- Rb4Si2GeCS2 (Cm), +2.4% uniaxial strain along [100], other dimensions held: PBEsol+D3(BJ) m$_{e}$* 0.60 m₀
- In$_{8}$P$_{3}$As$_{5}$ (No. 38), Amm2 configuration, 54% heteroatomic pairs: hybrid DFT (HSE06) calculated VBM–CBM gap 0.72 eV